[DFT (r2SCAN)] cubic CrMoV2 in Fm-3m, No. 225, hafnium substituting for molybdenum, on 1 of 8 sublattice sites: DOS within ~0.4 eV of EF = 1.051 states/eV per atom
[DFT-PBEsol] NbAuAl in I4mm, neutral Nb vacancy, 27-atom cell: DOS within ~0.4 eV of EF = 0.456 states/eV per atom